First-principles data

Ti3MoN2 in Imm2, (010) surface, 8.3 Å film by optB88-vdW => DOS near E_F (about ±0.2 eV) 0.886 states/eV per atom